rev-vdW-DF2//r2SCAN+rVV10 predicts that the reaction O-H* + MoO2Cl2 → O-MoO2Cl* + HCl at a full inhibitor layer of bis(dimethylamino)dimethylsilane (bound by SiMe2(NMe2)2 + H* → SiC4H12N* + C2H7N; 0.7 per nm²) on methylated a-SiO₂ (SiOCH model) with 2.8 Si-CH₃ and 1.4 OH per nm² (1.45 nm² cell) (remark: not checked against measurements; one patch of a glass that a learned potential made; the slab may have a lower form) has a transition-state energy (relative to the separated reactants) of 0.72 eV, an activation barrier (from the adsorbed state) of 1.15 eV, a reaction energy (from the separated reactants to the adsorbed products) of 0.14 eV and a reaction energy (from the separated reactants to the separated products) of 0.41 eV.